Sc5Co4Sb (space group P4/mmm) was studied in SevenNet-l3i5 (machine-learned potential), where its bulk modulus K equals 104 GPa.
Within rMS-RPBEl, Hf4C3N (space group Cmmm) is found to have a volume of 12.2 A^3/atom.
Within mBEEF, Al6BAs7 (space group R3m) (remark: doubtful: it includes the strain energy of another functional's geometry) is found to have a ΔE_f of -0.48 eV per atom.
LaFe (space group Cmcm) (on the lattice of LaPd) was studied in DFT-PBEsol, where its net spin moment equals 0.67 Bohr magnetons per atom.
Within vdW-DF-cx, MoWSi4 (space group P4/nmm) is found to have a N(E) within ~0.4 eV of E_F of 0.107 states/eV per atom.
Within PET-OMat-S (machine-learned potential), Sn4Se3Te (space group Cmmm) (+2.4% biaxial strain in the (010) plane) is found to have an energy difference ΔE with respect to the unstrained lattice of 11.77 meV per atom and a mean biaxial stress (tension positive) of 2.536 GPa.
WMo3Se8 (space group P-6m2) (-2% biaxial strain in the (0001) plane) was studied in MGGAC, where its conduction-band effective mass equals 0.53 m₀.
Lu3Fe2Co6Ni (space group R-3m) was studied in MS-PBEl, where its net spin moment equals 1.08 Bohr magnetons per atom.
ZrSc2Pt3In3 (space group Amm2) was studied in r²SCAN+D3(BJ), where its volume equals 19.1 A^3/atom.
Within DFT-r2SCAN, MgPd2Zn (space group Pm-3m) is found to have a volume of 14.7 A^3/atom.
Within DFT-r2SCAN, FeB (space group P-6m2) (-0.75% uniaxial strain along [1-100]) is found to have a mean strain normal to the load axis of 0.186 %.
Co5NiCu (space group I4mm) was studied in EAM (force field), where its elastic stiffness c44 equals 100.9 GPa, its Poisson's ratio ν_H in the Hill approximation equals 0.329, its speed of sound (longitudinal, polycrystalline) equals 5.370 km s⁻¹, its v_t (polycrystal) equals 2.712 km s⁻¹ and its elastic Debye temperature θ_D equals 404.6 K.